DFT results

## C4Mo3NbTi4 (space group R3m), neutral V_C (next to 2 Mo, 1 Nb and 3 Ti), 24-atom cell, from the pure elements
DFT (r2SCAN) results
defect formation energy: 2.08 eV

## GaInO6W (space group P-421m), (100) surface, 4.7 Å film
mBEEF results
remark: doubtful: it includes the strain energy of another functional's geometry
surface energy: 0.83 J/m2

## TbTlSe2 (space group R-3m)
DFT (PBEsol) results
volume: 28.0 Å³/atom

## CrCu2S4 (space group I-42m), atomically thin sheet, 2 layers
rVV10 results
cleavage energy: 0.43 J/m2